MACE-MPA-0 (machine-learned potential) gives Fe substituting for Ru in TaRuPd2 (space group P4/mmm) (1 in 8) a ΔE_sub of 0.44 eV.

HSE06 gives substitutional Co on the Ag site in AgBaS2ScSe (space group Cmcm) (1 in 6) (remark: doubtful: it includes the strain energy of another functional's geometry) a ΔE_sub of -0.63 eV.